Relaxed structures from a DFT study of Co(iPr-dad) adsorbed on Co/Si-terminated CoSi2(110)

They can include metastable forms and reference structures, such as a clean host or a free molecule. Learned potentials proposed many of the starting structures, and made any amorphous part.

A slab (C8Co41H16N2Si80), relaxed in rev-vdW-DF2 with the first 72 atoms held:
147
Lattice="13.1029 0 0 -4.3676 12.3535 0 0 0 25" pbc="T T F"
Co 0 0 6
Co 6.551 0 6
Si 2.184 0.772 6
Si 8.735 0.772 6
Si 0 2.316 6
Si 6.551 2.316 6
Co 2.184 3.088 6
Co 8.735 3.088 6
Si 4.368 3.861 6
Si 10.919 3.861 6
Si 2.184 5.405 6
Si 8.735 5.405 6
Co -2.184 6.177 6
Co 4.368 6.177 6
Si 0 6.949 6
Si 6.551 6.949 6
Si -2.184 8.493 6
Si 4.368 8.493 6
Co 0 9.265 6
Co 6.552 9.265 6
Si 2.184 10.037 6
Si 8.735 10.037 6
Si 0 11.581 6
Si 6.551 11.581 6
Co 3.276 0 7.891
Co 9.827 0 7.891
Si 5.46 0.772 7.891
Si 12.011 0.772 7.891
Si 3.276 2.316 7.891
Si 9.827 2.316 7.891
Co -1.092 3.088 7.891
Co 5.459 3.088 7.891
Si 1.092 3.861 7.891
Si 7.643 3.861 7.891
Si -1.092 5.405 7.891
Si 5.46 5.405 7.891
Co 1.092 6.177 7.891
Co 7.643 6.177 7.891
Si 3.276 6.949 7.891
Si 9.827 6.949 7.891
Si 1.092 8.493 7.891
Si 7.643 8.493 7.891
Co -3.276 9.265 7.891
Co 3.276 9.265 7.891
Si -1.092 10.037 7.891
Si 5.46 10.037 7.891
Si -3.276 11.581 7.891
Si 3.276 11.581 7.891
Co 0 0 9.783
Co 6.551 0 9.783
Si 2.184 0.772 9.783
Si 8.735 0.772 9.783
Si 0 2.316 9.783
Si 6.551 2.316 9.783
Co 2.184 3.088 9.783
Co 8.735 3.088 9.783
Si 4.368 3.861 9.783
Si 10.919 3.861 9.783
Si 2.184 5.405 9.783
Si 8.735 5.405 9.783
Co -2.184 6.177 9.783
Co 4.368 6.177 9.783
Si 0 6.949 9.783
Si 6.551 6.949 9.783
Si -2.184 8.493 9.783
Si 4.368 8.493 9.783
Co 0 9.265 9.783
Co 6.552 9.265 9.783
Si 2.184 10.037 9.783
Si 8.735 10.037 9.783
Si 0 11.581 9.783
Si 6.551 11.581 9.783
Co 3.283 0.015 11.635
Si 11.978 0.788 11.634
Co 11.999 3.09 11.616
Co 1.085 6.189 11.623
Si 9.869 6.932 11.618
Co 3.293 9.26 11.621
Co 5.444 12.314 11.613
Si 5.475 0.756 11.711
Si 3.261 2.339 11.711
Si 9.807 2.293 11.695
Co 5.465 3.091 11.651
Si 1.099 3.864 11.7
Si 7.651 3.853 11.69
Si -1.079 5.394 11.668
Si 5.451 5.411 11.69
Co 7.647 6.213 11.688
Si 3.282 6.936 11.698
Si 1.091 8.505 11.695
Si 7.572 8.547 11.712
Si -1.081 10.052 11.695
Si -3.273 11.623 11.696
Si 3.25 11.579 11.716
Co 9.805 9.27 11.819
Si 5.488 10.007 11.764
Co -0.04 0.183 13.489
Si 2.192 0.8 13.528
Si 6.524 2.287 13.541
Si 4.381 3.845 13.544
Co 10.928 6.128 13.471
Si 4.314 8.49 13.546
Si 8.766 0.689 13.578
Si -0.051 2.469 13.591
Co 8.711 3.009 13.569
Co 2.177 3.129 13.593
Si 10.928 3.812 13.566
Si 8.758 5.259 13.559
Si 2.115 5.457 13.565
Co 4.342 6.145 13.576
Si 0.018 6.941 13.569
Si 6.474 6.925 13.591
Co 8.715 7.538 13.562
Si -2.1 8.459 13.62
Co 0.041 9.297 13.56
Si 2.262 9.988 13.579
Si 8.683 10.262 13.557
Si -0.046 11.606 13.56
Si 6.532 11.675 13.555
Co 2.171 12.32 13.602
Co 6.571 9.268 13.715
N 9.813 8.395 15.067
C 9.23 9.735 15.364
N 6.819 9.532 15.662
H -2.278 6.728 15.754
H -3.121 10.393 15.835
H 4.78 9.795 15.879
C 10.282 7.573 16.234
C 7.986 9.727 16.183
H 8.388 6.513 16.39
H 5.356 7.431 16.463
H -1.011 8.761 16.492
C 5.622 9.595 16.558
C 9.142 6.972 17.046
C -1.826 8.338 17.101
H 5.934 11.688 17.075
C 5.401 8.234 17.215
H 8.065 9.978 17.249
C 5.678 10.739 17.57
H 9.541 6.194 17.715
H 8.647 7.727 17.675
H -2.313 9.159 17.651
H -1.383 7.657 17.842
H 4.448 8.238 17.763
H 6.21 8.004 17.925
H 4.684 10.85 18.026
H 6.394 10.556 18.386
